DFT results

| Crystal | Space group | Functional | Remark | Result |
|---|---|---|---|---|
| Mg₂Ir₂Ge | No. 71 | DFT-PBEsol | - | volume 16.9 Å³/atom |
| KPtPb4 | Immm | DFT-r2SCAN | - | formation energy -0.25 eV/atom |
| InSiS₃ | No. 1 | r2SCAN+rVV10 | - | volume 23.5 Å³/atom |
| Nd3GaO6 | Cmc21 | DFT-HSE06 | 4f levels left out | calculated least direct gap 5.48 eV; calculated band gap with spin-orbit coupling 5.30 eV |